Calculated properties

| Compound | Case | Functional | Remark | E_form (ref. Ru(s), CH₄(g), H₂(g)) [eV] |
|---|---|---|---|---|
| Ru(dmpd) adsorbed on Ru(10-15) | dmpd: 2,4-dimethylpentadienyl | r2SCAN+rVV10//rev-vdW-DF2 | the same calculation in rev-vdW-DF2 missed its lab check | 4.25 |